compound & space group & system & functional & result \\
\hline
cubic MgScCuZn & F-43m, No. 216 & - & SevenNet-l3i5 (machine-learned potential) & frequency of the lowest Γ-point optical mode (negative values denote imaginary frequencies) 104.8 1/cm \\
rhombohedral Be3MgSeTe3 & R3m, No. 160 & - & DFT-r2SCAN & frequency of the lowest Γ-point optical mode (negative values denote imaginary frequencies) 38.98 1/cm; mean clamped-ion dielectric constant 6.207; long-wavelength index of refraction (isotropic average) 2.491; ne − no -0.002 \\
MoFe3Si2 & P4/mmm & - & MACE-MPA-0 (machine-learned potential) & frequency of the lowest Γ-point optical mode (negative values denote imaginary frequencies) 97.70 1/cm \\
monoclinic Ta5Pt & C2/m, No. 12 & -0.75% biaxial strain in the (100) plane & SevenNet-0 (machine-learned potential) & frequency of the lowest Γ-point optical mode (negative values denote imaginary frequencies) 47.90 1/cm \\
hexagonal ordered GaTe0.5S0.5 & P6_3mc, No. 186 & at 1 GPa & DFT (LDA) & frequency of the lowest Γ-point optical mode (negative values denote imaginary frequencies) 22.74 1/cm \\
BaSeBr & Immm & - & DFT-PBEsol & frequency of the lowest Γ-point optical mode (negative values denote imaginary frequencies) 41.80 1/cm; mean clamped-ion dielectric constant 4.055; long-wavelength index of refraction (isotropic average) 2.014 \\
orthorhombic MgGe2S2Se & Immm, No. 71 & - & DFT-PBEsol & frequency of the lowest Γ-point optical mode (negative values denote imaginary frequencies) -92.21 1/cm \\
tetragonal Sr2Sc & I4/mmm, No. 139 & - & DFT (LDA) & frequency of the lowest Γ-point optical mode (negative values denote imaginary frequencies) 89.55 1/cm \\